At the transition-state theory on r²SCAN+rVV10 level, the reaction O-InMe2* + H2Se → O-InMe(SeH)* + CH4 (co-reactant's ligand exchange; following O-H* + InMe3 → O-InMe2* + CH4; the grafted In is bonded to one O and one OH of the surface) on α-cristobalite SiO2(101) with 4.9 single silanols per nm² (1.63 nm² cell) (remark: this method missed its lab check on barriers) shows a log10 of the rate of crossing the barrier in s⁻¹ (from the gas at 1 Torr, per free site, 100 °C) of -1.7, a log10 of the rate of crossing the barrier in s⁻¹ (from the gas at 1 Torr, per free site, 200 °C) of -1.0, a log10 of the rate of crossing the barrier in s⁻¹ (from the gas at 1 Torr, per free site, 300 °C) of -0.5, a log10 of the rate of crossing the barrier in s⁻¹ (from the gas at 1 Torr, per free site, 400 °C) of -0.1, a log10 of the rate constant of crossing the barrier in s⁻¹ (from the adsorbed state, 100 °C) of 2.6 and a log10 of the rate constant of crossing the barrier in s⁻¹ (from the adsorbed state, 200 °C) of 4.3.
According to transition-state theory on rev-vdW-DF2//r²SCAN+rVV10, the etch step I2(g) → I (on its neighbour I) + I (on the site's own Ge), with the surface's Ge-I parted (the first reaction of I2 near the Ge-Ge back bond of (*Ge)GeI3; once the site has reacted with 2 HI) on Ge(111), with one H on each top Ge atom (1.25 nm² cell) (remark: r2SCAN+rVV10 missed its lab check on barriers; another bond may react more easily) has a log10 of the rate of crossing the barrier in s⁻¹ (from the gas at 1 Torr, per free site, 250 °C) of 2.6, a log10 of the rate of crossing the barrier in s⁻¹ (from the gas at 1 Torr, per free site, 600 °C) of 2.7, a log10 of the rate constant of crossing the barrier in s⁻¹ (from the adsorbed state, 25 °C) of 1.8, a log10 of the rate constant of crossing the barrier in s⁻¹ (from the adsorbed state, 250 °C) of 6.6 and a log10 of the rate constant of crossing the barrier in s⁻¹ (from the adsorbed state, 600 °C) of 9.2.
At the transition-state theory on rev-vdW-DF2//r²SCAN+rVV10 level, the reaction N-SiH2(NMe2)* + NH3 → N-SiH2(NH2)* + HNMe2 (co-reactant's ligand exchange; following N-H* + SiH2(NMe2)2 → N-SiH2(NMe2)* + HNMe2; the grafted Si is bonded to one NH of the surface) on β-Si3N4(0001) with 6.0 NH2 and 6.0 NH per nm² (1.50 nm² cell) (remark: r2SCAN+rVV10 missed its lab check on barriers) shows a log10 of the rate of crossing the barrier in s⁻¹ (from the gas at 1 Torr, per free site, 100 °C) of -12.0, a log10 of the rate of crossing the barrier in s⁻¹ (from the gas at 1 Torr, per free site, 200 °C) of -9.0, a log10 of the rate of crossing the barrier in s⁻¹ (from the gas at 1 Torr, per free site, 300 °C) of -7.0, a log10 of the rate of crossing the barrier in s⁻¹ (from the gas at 1 Torr, per free site, 400 °C) of -5.6, a log10 of the rate constant of crossing the barrier in s⁻¹ (from the adsorbed state, 100 °C) of -7.3 and a log10 of the rate constant of crossing the barrier in s⁻¹ (from the adsorbed state, 200 °C) of -3.7.
According to transition-state theory on ωB97M-V//r²SCAN+rVV10 with a CCSD(T) cluster correction, the reaction H(g) + F* → HF(g) (abstraction by a radical) at a surface Si atom on otherwise H-covered 4H-SiC(11-20) (a neighbouring C bears H, 1.07 nm² cell) (remark: r2SCAN+rVV10 missed its lab check on barriers; a barrierless path may exist; a lower path may exist) has a log10 of the rate of crossing the barrier in s⁻¹ (from the gas at 1 Torr, per free site, 1100 °C) of -1.5, a log10 of the rate of crossing the barrier in s⁻¹ (from the gas at 1 Torr, per free site, 1350 °C) of -0.3 and a log10 of the rate of crossing the barrier in s⁻¹ (from the gas at 1 Torr, per free site, 1600 °C) of 0.6.
At the transition-state theory on rev-vdW-DF2//r²SCAN+rVV10 level, the reaction SiF4(g) → SiF3* + F* (dissociative adsorption) at neighbouring atoms of two dimers in one row (bare Si and bare Si) on otherwise H-passivated Si(001)-2×1 surface (periodic surface cell, 2.36 nm²) (remark: r2SCAN+rVV10 missed its lab check on barriers) shows a log10 of the rate of crossing the barrier in s⁻¹ (from the gas at 1 Torr, per free site, 400 °C) of 1.7, a log10 of the rate of crossing the barrier in s⁻¹ (from the gas at 1 Torr, per free site, 600 °C) of 2.0, a log10 of the rate of crossing the barrier in s⁻¹ (from the gas at 1 Torr, per free site, 800 °C) of 2.1, a log10 of the rate of crossing the barrier in s⁻¹ (from the gas at 1 Torr, per free site, 1000 °C) of 2.3 and a log10 of the rate constant of crossing the barrier in s⁻¹ (from the adsorbed state, 400 °C) of 10.2.
At the transition-state theory on ωB97M-V//r²SCAN+rVV10 level, the reaction AsH3(g) → AsH2* + H* (dissociative adsorption; AsH2 goes to the Ga atom and H to the P atom) at two bonded surface atoms (bare Ga and bare P) on adsorbate-free GaAs(110) (periodic surface cell, 1.35 nm²) (remark: r2SCAN+rVV10 missed its lab check on barriers; the saddle may be that of another motion) shows a log10 of the rate of crossing the barrier in s⁻¹ (from the gas at 1 Torr, per free site, 400 °C) of -1.6, a log10 of the rate of crossing the barrier in s⁻¹ (from the gas at 1 Torr, per free site, 550 °C) of -0.9, a log10 of the rate of crossing the barrier in s⁻¹ (from the gas at 1 Torr, per free site, 700 °C) of -0.4, a log10 of the rate constant of crossing the barrier in s⁻¹ (from an intermediate, 400 °C) of 3.7, a log10 of the rate constant of crossing the barrier in s⁻¹ (from an intermediate, 550 °C) of 5.2 and a log10 of the rate constant of crossing the barrier in s⁻¹ (from an intermediate, 700 °C) of 6.3.
At the transition-state theory on HSE06-D3(BJ)//r²SCAN+rVV10 with a ωB97M-V cluster correction level, the reaction SiH3CH3(g) → SiH2CH3* + H* (dissociative adsorption; SiH2CH3 goes to the Ge atom and H to the Sn atom) at the two atoms of one dimer (bare Ge and bare Sn) on otherwise H-covered Ge(001)-2×1 (2.56 nm² cell) (remark: r2SCAN+rVV10 missed its lab check on barriers) shows a log10 of the rate of crossing the barrier in s⁻¹ (from the gas at 1 Torr, per free site, 300 °C) of -3.8, a log10 of the rate of crossing the barrier in s⁻¹ (from the gas at 1 Torr, per free site, 400 °C) of -2.9, a log10 of the rate of crossing the barrier in s⁻¹ (from the gas at 1 Torr, per free site, 500 °C) of -2.3, a log10 of the rate constant of crossing the barrier in s⁻¹ (from the adsorbed state, 300 °C) of 2.2, a log10 of the rate constant of crossing the barrier in s⁻¹ (from the adsorbed state, 400 °C) of 3.7 and a log10 of the rate constant of crossing the barrier in s⁻¹ (from the adsorbed state, 500 °C) of 4.8.
At the transition-state theory on ωB97M-V//r²SCAN+rVV10 with a CCSD(T) cluster correction level, the etch step (*GeH)(*Si)2Si(OH) + H2O(g) → (*GeH)(*Si)Si(OH)2 + *SiH (H2O breaking the Si-Si back bond) on Si0.5Ge0.5(100) with Si–Ge heterodimers capped by OH at Si and H at Ge, on alternate sides of the row (site Si initially bonded to O (1.66 Å), Si (2.35 Å), Si (2.37 Å) and Ge (2.47 Å), 1.22 nm² cell) (remark: r2SCAN+rVV10 missed its lab check on barriers; one random arrangement of the alloy) shows a log10 of the rate of crossing the barrier in s⁻¹ (from the gas at 1 Torr, per free site, 25 °C) of -18.9, a log10 of the rate of crossing the barrier in s⁻¹ (from the gas at 1 Torr, per free site, 250 °C) of -10.1, a log10 of the rate of crossing the barrier in s⁻¹ (from the gas at 1 Torr, per free site, 600 °C) of -5.3, a log10 of the rate constant of crossing the barrier in s⁻¹ (from the adsorbed state, 25 °C) of -17.8, a log10 of the rate constant of crossing the barrier in s⁻¹ (from the adsorbed state, 250 °C) of -5.1 and a log10 of the rate constant of crossing the barrier in s⁻¹ (from the adsorbed state, 600 °C) of 1.6.
At the transition-state theory on ωB97M-V//r²SCAN+rVV10 level, the reaction OH* + N2H4 → NHNH2* + H2O (surface group's replacement) on anatase TiO2(001) with a terminal hydroxyl coverage of 4.7 OH/nm² (periodic surface cell, 1.28 nm²) (remark: not checked against measurements; a barrierless path may exist; the products lie above the transition state) shows a log10 of the rate of crossing the barrier in s⁻¹ (from the gas at 1 Torr, per free site, 100 °C) of 2.8, a log10 of the rate of crossing the barrier in s⁻¹ (from the gas at 1 Torr, per free site, 200 °C) of 2.2, a log10 of the rate of crossing the barrier in s⁻¹ (from the gas at 1 Torr, per free site, 300 °C) of 1.9, a log10 of the rate of crossing the barrier in s⁻¹ (from the gas at 1 Torr, per free site, 400 °C) of 1.7, a log10 of the rate constant of crossing the barrier in s⁻¹ (from the adsorbed state, 100 °C) of 3.1 and a log10 of the rate constant of crossing the barrier in s⁻¹ (from the adsorbed state, 200 °C) of 5.2.
At the transition-state theory on r²SCAN+rVV10 level, the reaction AsH3(g) → AsH2* + H* (dissociative adsorption; AsH2 goes to the Ga atom and H to the As atom) at two bonded surface atoms (bare Ga and bare As) on clean (110) surface of GaAs strained in-plane by +1.5% (periodic surface cell, 1.39 nm²) (remark: this method missed its lab check on barriers) shows a log10 of the rate of crossing the barrier in s⁻¹ (from the gas at 1 Torr, per free site, 400 °C) of -1.2, a log10 of the rate of crossing the barrier in s⁻¹ (from the gas at 1 Torr, per free site, 550 °C) of -0.5, a log10 of the rate of crossing the barrier in s⁻¹ (from the gas at 1 Torr, per free site, 700 °C) of 0.1, a log10 of the rate constant of crossing the barrier in s⁻¹ (from the adsorbed state, 400 °C) of 4.3, a log10 of the rate constant of crossing the barrier in s⁻¹ (from the adsorbed state, 550 °C) of 5.8 and a log10 of the rate constant of crossing the barrier in s⁻¹ (from the adsorbed state, 700 °C) of 6.8.
According to transition-state theory on ωB97M-V//r²SCAN+rVV10, the ligand transfer F* + SiHCl(CH3)2 → Cl* + SiHF(CH3)2, which hands Cl to a top Ga atom (originally bonded to 6 F) on six-coordinated surface site of GaF3(01-12) (2.01 nm^2 surface supercell) (remark: r2SCAN+rVV10 missed its lab check on barriers; a lower path may exist) has a log10 of the rate of crossing the barrier in s⁻¹ (from the gas at 1 Torr, per free site, 150 °C) of 2.6, a log10 of the rate of crossing the barrier in s⁻¹ (from the gas at 1 Torr, per free site, 250 °C) of 2.2, a log10 of the rate of crossing the barrier in s⁻¹ (from the gas at 1 Torr, per free site, 350 °C) of 1.9, a log10 of the rate constant of crossing the barrier in s⁻¹ (from the adsorbed state, 150 °C) of 2.7, a log10 of the rate constant of crossing the barrier in s⁻¹ (from the adsorbed state, 250 °C) of 4.6 and a log10 of the rate constant of crossing the barrier in s⁻¹ (from the adsorbed state, 350 °C) of 5.9.
At the transition-state theory on rev-vdW-DF2//r²SCAN+rVV10 level, the reaction NH2(g) + H* → NH3(g) (abstraction by a radical) at a surface C atom on C(111):H diamond (periodic surface cell, 0.88 nm²) (remark: r2SCAN+rVV10 missed its lab check on barriers) shows a log10 of the rate of crossing the barrier in s⁻¹ (from the gas at 1 Torr, per free site, 700 °C) of 4.9, a log10 of the rate of crossing the barrier in s⁻¹ (from the gas at 1 Torr, per free site, 900 °C) of 4.8 and a log10 of the rate of crossing the barrier in s⁻¹ (from the gas at 1 Torr, per free site, 1100 °C) of 4.7.